DFT results

| Compound | Space group | System | Theory | Isotropic ¹³C hyperfine coupling constant [MHz] | ¹³C anisotropic hyperfine parameter b (A∥ = a + 2b) [MHz] | Spin-up minus spin-down electron count in the atom's Voronoi cell [electrons] |
|---|---|---|---|---|---|---|
| 4H-CSi | P6$_{3}$mc | C interstitial (C$_\text{i}$), 4H polytype, charge 0, spin 1, about Cs symmetry, nucleus: C with 1 C at 1.36 Å and 2 Si at 1.78 Å, part of the defect, 1.36 Å from the atom with the most spin | DD-PBE0 on HSE06 geometries | 9.66 | 23.5 | 0.631 |